Calculated properties

HSE06+D3(BJ)//r2SCAN+rVV10 run on single Cu adatom on monolayer h-BN under 1.5% of biaxial tension (remark: the same calculation in r2SCAN+rVV10 missed its lab check on metal adatoms) finished: adsorption energy from the free atom (negative if bound) = -0.259 eV
r2SCAN+rVV10 run on single W adatom on 1.5% biaxially tensile-strained Ta(110) (remark: this method missed its lab check on metal adatoms) finished: adsorption energy from the free atom (negative if bound) = -6.543 eV